Simulation summary

According to PBEsol0, Pb2TeSe (space group P4/mmm) (remark: doubtful: it includes the strain energy of another functional's geometry) has an energy of mixing from PbSe and PbTe in the Fm-3m structure of 41.96 meV/atom.